According to HSE06-D3(BJ)//r2SCAN+rVV10, the etch step (*Si)(*SiF)2SiF + F2(g) → (*Si)(*SiF)SiF2 + *SiF2 (F2 breaking the Si-Si chain bond) on F-covered Si(110) with one adatom bound to each topmost Si (1.25 nm² supercell) (remark: not checked against measurements) has an E_ads = E(surface + reactant) − E(surface) − E(reactant) of -0.05 eV.
At the PBEsol on HSE06 geometries level, an O vacancy (charge 0; 2.8 Å into the amorphous ZrO2 from the interface; nearest its centre are O at 1.5 Å, O at 1.6 Å and Zr at 1.6 Å) in a stack of ZrO2 on SiO2 (both amorphous) (remark: atoms' shifts narrowly missed their lab check; one small model of the interface; includes a wider rearrangement of the stack; atoms move off their sites) shows an O 1s ΔBE due to the defect (initial state, single atom, r = 3.2 Å from the defect centre) of 0.41 eV, an O 1s ΔBE due to the defect (initial state, single atom, r = 3.3 Å from the defect centre) of 0.45 eV, an O 1s ΔBE due to the defect (initial state, single atom, r = 3.4 Å from the defect centre) of -0.11 eV, an initial-state contribution to the defect-induced Zr 3d binding-energy shift ΔEB of an individual atom 3.5 Å from the defect center (algebraically lower of 2 distinct shifts at that distance) of -0.08 eV and a change in Zr 3d binding energy on introducing the defect (initial-state model, single atom, higher in value of 2 kinds of site 3.5 Å from the defect centre) of 0.20 eV.
According to LAK on r2SCAN geometries, an O atom (bonded to 2 In and 1 Ga; 2.89 Å from the defect) at an O vacancy (charge 0; the missing O was bonded to 2 In and 1 Ga; nearest metals Ga at 1.6 Å, In at 2.0 Å, In at 2.6 Å, In at 3.1 Å and In at 3.4 Å) in In-Ga-O in the amorphous phase (In:Ga at. ratio 2:1) (remark: such values missed their lab check; a learned potential made the glass) has a ¹⁷O QCC (C_Q) of 5.65 MHz.
According to r2SCAN meta-GGA, Sr-substituted polar orthorhombic ZrO2 with Sr on 3.12% of cation sites, having compensating vacancies on 1.56% and uncompensated vacancies on 3.12% of its O sites (mechanically free, single SQS configuration Zr31SrO61, uniform polarization flip, spacer layers turn polar and polar layers turn into spacers) (remark: not checked against measurements) has a polarization switching barrier of 39.4 meV per formula unit, an energy offset of the reversed-polarization state from the starting state, without dopant migration of 29.3 meV per formula unit and a spontaneous polarisation along c, taken as half the switched charge of 44.1 μC/cm2.
At the rev-vdW-DF2 level, an ordered monolayer of the sulfonic acid C8H18O3S (R-SO3H → RSO3* + ½ H2, R = octyl) on adsorbate-free Au(111) surface (packing density 4.58 molecules/nm², 1 per supercell) (remark: this kind of calculation missed its lab check; such changes were mostly too negative; without the herringbone reconstruction) shows a ΔWF upon coating of -1.51 eV.
According to r2SCAN meta-GGA, oxygen-vacancy–fluorine complex near the interface of an amorphous La2O3 film on amorphous SiO2 (2.4 Å into the a-La2O3 from interface 1) (remark: one site in one model; a lower electronic state wasn't relaxed; includes a wider rearrangement of the stack; not checked against measurements) has a fluorine binding energy (positive when bound, relative to the free atom) for EF at the bottom of the conduction band of amorphous La2O3 of 7.13 eV.
At the HSE06 hybrid DFT level, vanadium on the Ti site in rutile titanium(IV) oxide (charge -1, spin 1, about D2h symmetry, nucleus: Ti with 6 O at 1.89 to 2.00 Å, 2.92 Å from the atom with the most spin, mean of 2 alike) (remark: hardly checked against measurements for such a metal) shows a smallest-magnitude principal value of the ⁴⁷Ti hyperfine tensor of -1.15 MHz, a ⁴⁷Ti principal hyperfine coupling constant (intermediate in magnitude) of -1.20 MHz, a principal value of A(⁴⁷Ti) with the largest magnitude of -1.39 MHz and a core correction A1c to the isotropic ⁴⁷Ti HFCC of 0.42 MHz.
According to rev-vdW-DF2, the band of the in-plane vibration of H bonded to three Mo (mixed with the up-and-down vibration of H bonded to three Mo; the lower in wavenumber of 2 such; one mode per cell) at the reacting site after the step Et* → CH2=CH2* + H* (earlier: Et is adsorbed alone) on bare molybdenum (110) substrate (1.1 nm² supercell) (remark: such values missed their lab check in r2SCAN+rVV10; the product may have lower forms) has a harmonic wavenumber of 790 cm^-1.